r2SCAN gives ZnY2Pd3 (space group P4/mmm) (-2% equibiaxial strain in (001)) a mass density of 8.303 g/cc. RPA@r2SCAN gives PbZrO3 (space group R-3c) a heat of formation of -2.68 eV per atom. r2SCAN gives CaZn7O12 (space group Im-3) a reflectivity at 589 nm of 62.62 %, a n(589 nm) of 0.971, an extinction coefficient at 589 nm of 2.551, a n(193 nm) of 1.584 and an extinction coefficient at 193 nm of 0.306. SevenNet-l3i5 (machine-learned potential) gives ReCr5 (space group Cmmm) (remark: without LO-TO splitting) a highest optical phonon frequency at Γ of 292 cm^-1. PBEsol gives SmTi2AlN (space group P4/mmm) an atomic volume of 16.4 Å^3/atom. r2SCAN+rVV10 gives MnRu5Sn6 (space group C2/m) an atomic volume of 19.5 Å^3/atom. BLYP gives VRe (space group P2_1/m) (applied [010]–[100] shear of +3%) a calculated VBM–CBM gap of 0.00 eV. HSE06 gives MgGa2SiO6 (space group R3) an optical absorption threshold at 10 per micron of 6.537 eV, a reflectivity at 589 nm of 8.114 %, a n(589 nm) of 1.797, an extinction coefficient at 589 nm of 0.000, a n(193 nm) of 2.084 and an extinction coefficient at 193 nm of 0.133. HSE06 predicts that In2Ga3P5 (space group Imm2) (+0.8% equibiaxial strain in (100)) has a lattice parameter along the a axis of 3.962 Å, a lattice constant b of 20.16 Å, a length of lattice vector c of 5.674 Å, a mass density of 4.352 g/cc, an average nearest-neighbour interatomic distance of 2.411 Å and a smallest first-neighbour distance of gallium of 2.375 Å. r2SCAN+SOC predicts that Pd5Zn4Al (space group P4/mmm) has a calculated VBM–CBM gap of 0.00 eV. r2SCAN50 predicts that Sc2YAlN4 (space group P4mm) has a calculated VBM–CBM gap of 3.73 eV. WC gives Cs2BaPb2Te4 (space group C2/m) a calculated VBM–CBM gap of 0.71 eV.